First-principles data

Q: What does r²SCAN+U give for RbWO₈P₂ (P2₁/c, #14)?
A: The electron density of states mass is 5.2 m_e, the effective density of conduction states at 300 K is 3e+20 per cm³, the distance to the next conduction band of its spin is 0.00 eV, the distance to the conduction bottom of the other spin is 0.44 eV, the hole mass is 5.3 m_e and the hole density of states mass is 6.9 m_e.

Q: What does r²SCAN+rVV10 give for C18H12N2NiS2 (P21/c)?
A: The electron density of states mass is 2.6 m_e, the effective density of conduction states at 300 K is 1.1e+20 per cm³, the distance to the next conduction band of its spin is 0.00 eV, the distance to the conduction bottom of the other spin is 0.28 eV, the hole mass is 1.5 m_e and the hole density of states mass is 1.3 m_e.

Q: What does r²SCAN+rVV10 give for PdNa₂Br₆ (P2₁/c, #14)?
A: The electron density of states mass is 3.3 m_e, the effective density of conduction states at 300 K is 1.5e+20 per cm³, the distance to the next conduction band is 0.00 eV, the hole mass is 4.5 m_e, the hole density of states mass is 6.7 m_e and the effective density of valence states at 300 K is 4.3e+20 per cm³.

Q: What does r²SCAN+rVV10 give for C₈H₂₀N₄P₂S₂ (P2₁/c, #14)?
A: The electron density of states mass is 6.0 m_e, the effective density of conduction states at 300 K is 3.7e+20 per cm³, the distance to the next conduction band is 0.00 eV, the hole mass is 7.1 m_e, the hole density of states mass is 7.1 m_e and the effective density of valence states at 300 K is 4.8e+20 per cm³.

Q: What does r²SCAN give for W₂Y₂O₉ (P2₁/c, #14)?
A: The electron density of states mass is 7.5 m_e, the effective density of conduction states at 300 K is 5.2e+20 per cm³, the distance to the next conduction band is 0.00 eV, the hole mass is 4.0 m_e, the hole density of states mass is 8.0 m_e and the effective density of valence states at 300 K is 5.7e+20 per cm³.

Task: estimate the r²SCAN+rVV10 result for Tl3Bi2InS6 (C2/m).
Answer: electron density of states mass 0.41 m_e, effective density of conduction states at 300 K 6.6e+18 per cm³, distance to the next conduction band 1.00 eV, hole mass 0.81 m_e, hole density of states mass 2.2 m_e and effective density of valence states at 300 K 8.3e+19 per cm³

Task: estimate the r²SCAN+U+rVV10 result for MoCoO₄Cl (P4/nmm, #129).
Answer: electron density of states mass 9.0 m_e, effective density of conduction states at 300 K 6.8e+20 per cm³, distance to the next conduction band of its spin 0.00 eV, hole mass 6.3 m_e, hole density of states mass 7.5 m_e and effective density of valence states at 300 K 5.1e+20 per cm³

Task: estimate the r²SCAN+rVV10 result for ScCsCl₄ (Pbcn, #60).
Answer: electron density of states mass 16 m_e, effective density of conduction states at 300 K 1.6e+21 per cm³, distance to the next conduction band 0.00 eV, hole mass 5.9 m_e, hole density of states mass 6.5 m_e and effective density of valence states at 300 K 4.1e+20 per cm³

Task: estimate the r²SCAN+rVV10 result for ErHo₃Cs₄Se₈ (R-3m, #166).
Answer: electron density of states mass 1.1 m_e, effective density of conduction states at 300 K 3e+19 per cm³, distance to the next conduction band 0.00 eV, hole mass 0.71 m_e, hole density of states mass 1.5 m_e and effective density of valence states at 300 K 4.6e+19 per cm³

Q: What does r²SCAN+U give for WCoCa₂O₆ (C2/m, #12)?
A: The electron density of states mass is 3.8 m_e, the effective density of conduction states at 300 K is 1.9e+20 per cm³, the distance to the next conduction band of its spin is 0.30 eV, the hole mass is 4.4 m_e, the hole density of states mass is 5.8 m_e and the effective density of valence states at 300 K is 3.5e+20 per cm³.

Task: estimate the r²SCAN+rVV10 result for C₃₀H₂₆F₈N₄O₂ (P-1, #2).
Answer: electron density of states mass 12 m_e, effective density of conduction states at 300 K 1.1e+21 per cm³, distance to the next conduction band 0.20 eV, hole mass 11 m_e, hole density of states mass 7.8 m_e and effective density of valence states at 300 K 5.5e+20 per cm³

Task: estimate the r²SCAN+U result for MnBe₂Cl₆ (C2/c, #15).
Answer: electron density of states mass 25 m_e, effective density of conduction states at 300 K 3.2e+21 per cm³, distance to the next conduction band of its spin 0.05 eV, hole mass 11 m_e, hole density of states mass 6.4 m_e and effective density of valence states at 300 K 4.1e+20 per cm³

Q: What does r²SCAN+rVV10 give for Cs2TaNiS4 (Fddd)?
A: The electron density of states mass is 15 m_e, the effective density of conduction states at 300 K is 1.5e+21 per cm³, the distance to the next conduction band of its spin is 1.19 eV, the hole mass is 10 m_e, the hole density of states mass is 12 m_e and the effective density of valence states at 300 K is 1.1e+21 per cm³.

Q: What does r²SCAN+rVV10 give for PuCu₂Ra₂S₅ (C2/m, #12)?
A: The electron density of states mass is 8.5 m_e, the effective density of conduction states at 300 K is 6.3e+20 per cm³, the distance to the next conduction band of its spin is 0.00 eV, the distance to the conduction bottom of the other spin is 1.17 eV, the hole mass is 1.4 m_e and the hole density of states mass is 1.4 m_e.

Q: What does r²SCAN give for AlV₂Nb (Fm-3m, #225)?
A: The electron density of states mass is 2.7 m_e, the effective density of conduction states at 300 K is 1.1e+20 per cm³, the distance to the next conduction band of its spin is 0.72 eV, the hole mass is 1.2 m_e, the hole density of states mass is 11 m_e and the effective density of valence states at 300 K is 8.9e+20 per cm³.

Q: What does r²SCAN+U give for goethite (FeO(OH)) (Pnma)?
A: The electron density of states mass is 8.5 m_e, the effective density of conduction states at 300 K is 6.2e+20 per cm³, the distance to the next conduction band of its spin is 0.00 eV, the hole mass is 1.5 m_e, the hole density of states mass is 1.9 m_e and the effective density of valence states at 300 K is 6.7e+19 per cm³.

Q: What does r²SCAN+U give for GdCoTeO6 (P-31c)?
A: The electron density of states mass is 9.7 m_e, the effective density of conduction states at 300 K is 7.5e+20 per cm³, the distance to the next conduction band of its spin is 0.00 eV, the distance to the conduction bottom of the other spin is 0.04 eV, the hole mass is 7.8 m_e and the hole density of states mass is 14 m_e.

Task: estimate the r²SCAN result for NpAcTmO₆ (P-31c, #163).
Answer: electron density of states mass 20 m_e, effective density of conduction states at 300 K 2.2e+21 per cm³, distance to the next conduction band of its spin 0.00 eV, distance to the conduction bottom of the other spin 0.08 eV, hole density of states mass 21 m_e and effective density of valence states at 300 K 2.3e+21 per cm³

Q: What does r²SCAN give for Rb2AgF5 (P4/mmm)?
A: The electron density of states mass is 6.7 m_e, the effective density of conduction states at 300 K is 4.3e+20 per cm³, the distance to the next conduction band of its spin is 0.83 eV, the hole density of states mass is 27 m_e, the effective density of valence states at 300 K is 3.5e+21 per cm³ and the distance to the next valence band of its spin is 0.59 eV.

Task: estimate the r²SCAN+U result for Co₃Ni₂Te₃O₁₆ (Cm, #8).
Answer: electron density of states mass 1.3 m_e, effective density of conduction states at 300 K 3.7e+19 per cm³, distance to the next conduction band of its spin 0.49 eV, distance to the conduction bottom of the other spin 0.29 eV, hole mass 4.2 m_e and hole density of states mass 9.0 m_e

Q: What does r²SCAN give for Li₆Te₂S (I4/mmm, #139)?
A: The electron density of states mass is 0.72 m_e, the effective density of conduction states at 300 K is 1.5e+19 per cm³, the distance to the next conduction band is 0.62 eV, the hole mass is 0.73 m_e, the hole density of states mass is 2.5 m_e and the effective density of valence states at 300 K is 1e+20 per cm³.

Task: estimate the r²SCAN result for Ho₃Si₃O₁₀F (P2₁/c, #14).
Answer: electron density of states mass 0.50 m_e, effective density of conduction states at 300 K 8.8e+18 per cm³, distance to the next conduction band 0.49 eV, hole mass 7.4 m_e, hole density of states mass 11 m_e and effective density of valence states at 300 K 8.9e+20 per cm³

Task: estimate the r²SCAN result for Pb2Ge(SeO3)4 (P21/c).
Answer: electron density of states mass 1.2 m_e, effective density of conduction states at 300 K 3.2e+19 per cm³, distance to the next conduction band 0.28 eV, hole mass 3.3 m_e, hole density of states mass 5.0 m_e and effective density of valence states at 300 K 2.8e+20 per cm³

Q: What does r²SCAN give for AgBiOSe (P4/nmm)?
A: The electron density of states mass is 0.21 m_e, the effective density of conduction states at 300 K is 2.4e+18 per cm³, the distance to the next conduction band is 0.30 eV, the hole mass is 0.58 m_e, the hole density of states mass is 2.1 m_e and the effective density of valence states at 300 K is 7.6e+19 per cm³.